First-principles data

reactant complex of the gas-phase oxygen transfer Ru(cymene) + N2O → RuO(cymene) + N2, triplet; cymene: p-cymene by ωB97X-D3(BJ) -> bond length d_Ru–N of the additional bond between the two reacting species 2.21 Å, Mayer bond order of the additional Ru–N bond between the two reactants 0.42, Hirshfeld charge of the first reactant fragment 0.39 e, sum of atomic spin populations over the first reactant 1.03